Ni2GeSi (Pmm2), neutral Si vacancy, 32-atom cell
functional: DFT (r2SCAN)
electronic density of states near the Fermi level (within about 0.4 eV): 0.478 states/eV per atom

Cr1 N5 Zr4 (Immm)
functional: DFT (r2SCAN)
electronic density of states near the Fermi level (within about 0.4 eV): 0.290 states/eV per atom
spin polarization around the Fermi energy: -0.07 %
maximum site-projected spin moment: 2.555 μ_B